rhombohedral MgLa2HfO6 (R-3); DFT (PBEsol) (remark: without LO-TO splitting); highest phonon wavenumber at q = 0 (without LO–TO splitting): 715 cm^-1
Ga4As2BiP (I-4), +0.8% biaxial strain in the (110) plane; r2SCAN meta-GGA (remark: without LO-TO splitting); highest phonon wavenumber at q = 0 (without LO–TO splitting): 325 cm^-1
tetragonal CsZnTlF4 (I4mm); DFT (PBEsol) (remark: without LO-TO splitting); highest phonon wavenumber at q = 0 (without LO–TO splitting): 392 cm^-1
β-Sn (I4_1/amd), [100] axis strained by +1.5%, remaining dimensions unchanged; HSE06 hybrid DFT (remark: without LO-TO splitting); highest phonon wavenumber at q = 0 (without LO–TO splitting): 121 cm^-1; vs measured: Sn (β-Sn, I41/amd): highest zone-centre phonon = 126.6 cm⁻¹ (Γ5 mode, zero-pressure value of fit to pressure data, Raman spectroscopy)
tetragonal Au2CdI4 (P-42m); PET-OMat-S (machine-learned potential) (remark: without LO-TO splitting); highest phonon wavenumber at q = 0 (without LO–TO splitting): 131 cm^-1
rhombohedral Lu2BiSbO6 (R3); DFT (PBEsol) (remark: without LO-TO splitting); highest phonon wavenumber at q = 0 (without LO–TO splitting): 642 cm^-1
trigonal In2PAs (P3m1), (0001) plane strained biaxially by -1.2%; GFN1-xTB (tight binding) (remark: without LO-TO splitting); highest phonon wavenumber at q = 0 (without LO–TO splitting): 347 cm^-1
orthorhombic La2AuAg3 (Pmm2), pressure: 4 GPa; HSE06 hybrid DFT (remark: without LO-TO splitting); highest phonon wavenumber at q = 0 (without LO–TO splitting): 167 cm^-1
full-Heusler TaFe2Al; r2SCAN meta-GGA (remark: without LO-TO splitting); highest phonon wavenumber at q = 0 (without LO–TO splitting): 348 cm^-1
ScPtRhIn (F-43m); BEEF-vdW (remark: without LO-TO splitting); highest phonon wavenumber at q = 0 (without LO–TO splitting): 213 cm^-1
monoclinic TiMoC (Cm); DFT (PBEsol) (remark: without LO-TO splitting); highest phonon wavenumber at q = 0 (without LO–TO splitting): 724 cm^-1
SnSi5 (I-4m2), +1.2% uniaxial strain along [110]; r2SCAN meta-GGA (remark: without LO-TO splitting); highest phonon wavenumber at q = 0 (without LO–TO splitting): 480 cm^-1